Ta6NbWC8 [Immm, no. 71], neutral Ta vacancy defect (site 3 of 3), supercell size: 32 atoms, reference: pure elements | PET-OMat-S (machine-learned potential) | formation energy: 3.49 eV
Al4PAs3 (11-20) [P3m1, no. 156], 6.0 Å thick film | HISS (remark: doubtful: it includes the strain energy of another functional's geometry) | surface energy: 0.90 J/m²
MgAgBi [P4/nmm, no. 129], S-for-Bi substitution, 1 out of 8 | DFT (LDA) | density of states within about 0.4 eV of the Fermi level: 0.280 states/eV per atom
SrBeAsH (11-20) [P3m1, no. 156], 5.9 Å thick film | DFT-r2SCAN | surface energy: 0.84 J/m²
Hf2CSe MAX phase | HSEsol | density of states within about 0.2 eV of the Fermi level: 0.158 states/eV per atom
MnFe3Se4 [P-42m, no. 111] | DFT-HSE06 | largest spin moment on one atom: 3.847 μB
beta-U3O8, Hf-for-U substitution (site 1 of 3), 1 out of 12 | DFT-PBEsol | net spin moment of the cell: 6 μB | largest spin moment on one atom: 0.681 μB
tellurantimony (Sb2Te3), Li-for-Sb substitution, 1 out of 14 | SevenNet-l3i5+D3(BJ) (machine-learned potential) | substitution energy: -1.10 eV
ZrTi6Ge4 [C2/m], Al substituting for Ge (10-fold site), 1 in 12 | DFT (LDA) | density of states within about 0.4 eV of the Fermi level: 1.004 states/eV per atom
K2CaCdSb2 [P-4m2, no. 115], Zn-for-Cd substitution, 1 out of 4 | SCAN0 | calculated widest gap near the Fermi level: 2.206 eV | calculated gap between filled and empty levels: 2.206 eV
SrHOCl (11-20) [P63mc, no. 186], 10.3 Å thick film | HISS | electron affinity: 1.14 eV
YLuBi2O8 [C2, no. 5] | DFT-r2SCAN | bulk modulus: 144 GPa